Computed values

Crystal & Space group & Case & Method & Remark & Calculated lowest direct band-gap energy E$_{dir}$ [eV] & measured \\
\hline
β-O$_{3}$Te & - & - & r²SCAN-L & - & 1.710 & - \\
CsF$_{6}$KSn & No. 149 & - & PBEsol+D3(BJ) & doubtful: it relaxed to a cell whose proportions differ from the given one's by over 8% & 5.197 & - \\
ordered InBr$_{0.5}$I$_{0.5}$ & - & 2D slab & HSEsol & - & 2.543 & - \\
CCdN$_{2}$ & No. 166 & +2.4% shear strain between [11-20] and [0001] & LDA & - & 2.573 & - \\
C2N2S4 & P21/c & - & HISS & - & 4.516 & - \\
alpha-CO & No. 198 & -3.6% uniaxial strain along [001], other dimensions held & HSE06+D3 & doubtful: the cells may differ in a second way, such as a distortion that only some of them made, so their differences needn't come from the stated change & 7.837 & - \\
K4CuBr5 & R3m & - & HSE12 & - & 3.530 & - \\
S$_{2}$Sn & No. 166 & - & DD-PBE0 & - & 2.481 & S2Sn (CdI2 type (C6), P-3m1): smallest direct gap = 2.88 eV (direct transition, optical absorption) \\